Computed values

wurtzite AlN, pair made of a vacant N site and Al-site Ga, charge 0, spin 1/2, about C1 symmetry, nucleus: N with 3 Al at 1.86 to 1.87 Å and 1 Ga at 1.99 Å, 1.99 Å from the atom with the most spin | DD-PBE0 on HSE06 geometries | isotropic ¹⁴N hyperfine coupling a: 25.3 MHz | axial ¹⁴N hyperfine coupling b (A∥ = a + 2b): 3.13 MHz | quadrupole coupling eQVzz/h of ¹⁴N: 0.90 MHz | net spin on the atom (in its Voronoi cell): 0.068 electrons